With derived from G0W0 from r²SCAN, we obtain for NaNbTe2 (P63/mmc, no. 194) a calculated band gap by G0W0 of 0.81 eV.